First-principles data

| compound | space group | functional | enthalpy of formation [eV atom⁻¹] |
|---|---|---|---|
| IrB3 | P-6m2 | r²SCAN | 0.00 |